Compound & Symmetry & Functional & Result \\
\hline
C7H16N2O4S & P-1 & r²SCAN+rVV10 & mean Bader basin volume (C) 7.5 Å³; mean Bader basin volume (H) 5.6 Å³; mean Bader basin volume (O) 17.6 Å³; mean Bader basin volume (N) 9.6 Å³; mean Bader basin volume (S) 5.3 Å³ \\
Ti-Ir-Cu compound Ti4Ir3Cu & Fmmm & r²SCAN & mean Bader basin volume (Ti) 9.3 Å³; mean Bader basin volume (Ir) 22.1 Å³; mean Bader basin volume (Cu) 14.1 Å³ \\
Sc-Ag-Sn compound ScAgSn2 & P4/mmm & r²SCAN & mean Bader basin volume (Sc) 12.4 Å³; mean Bader basin volume (Ag) 21.4 Å³; mean Bader basin volume (Sn) 26.2 Å³ \\
lithium silver lead fluoride (LiAgPb2F6) & R-3 & r²SCAN & mean Bader basin volume (Li) 2.9 Å³; mean Bader basin volume (Ag) 18.8 Å³; mean Bader basin volume (Pb) 22.1 Å³; mean Bader basin volume (F) 13.5 Å³ \\
La-Y-Cu compound LaY3Cu4 & P4/mmm & r²SCAN & mean Bader basin volume (La) 23.3 Å³; mean Bader basin volume (Y) 17.0 Å³; mean Bader basin volume (Cu) 24.7 Å³ \\
Sc-Ru-Zn compound Sc10RuZn3 & P6_3/mmc & r²SCAN & mean Bader basin volume (Sc) 15.7 Å³; mean Bader basin volume (Ru) 35.6 Å³; mean Bader basin volume (Zn) 30.2 Å³ \\
lanthanum gallium vanadium oxide (LaGaV2O8) & P-3m1 & r²SCAN & mean Bader basin volume (La) 18.9 Å³; mean Bader basin volume (Ga) 6.8 Å³; mean Bader basin volume (V) 7.5 Å³; mean Bader basin volume (O) 15.7 Å³ \\
Ca2(O2)Br3 & C2/m & r²SCAN+rVV10 & mean Bader basin volume (Ca) 13.4 Å³; mean Bader basin volume (O) 14.4 Å³; mean Bader basin volume (Br) 36.1 Å³ \\
MgV2O2F6 & C2 & r²SCAN+U & mean Bader basin volume (Mg) 5.4 Å³; mean Bader basin volume (V) 7.0 Å³; mean Bader basin volume (O) 13.8 Å³; mean Bader basin volume (F) 14.8 Å³ \\
La3AgZn2 & P4/mmm & r²SCAN & mean Bader basin volume (La) 25.6 Å³; mean Bader basin volume (Ag) 30.6 Å³; mean Bader basin volume (Zn) 26.9 Å³ \\
radium lead sulfide (RaPb5S6) & C2/m & r²SCAN+rVV10 & mean Bader basin volume (Ra) 29.6 Å³; mean Bader basin volume (Pb) 25.2 Å³; mean Bader basin volume (S) 29.6 Å³ \\
La-Cu-Ga compound La3Cu4Ga4 & Immm & r²SCAN & mean Bader basin volume (La) 23.0 Å³; mean Bader basin volume (Cu) 19.0 Å³; mean Bader basin volume (Ga) 20.4 Å³ \\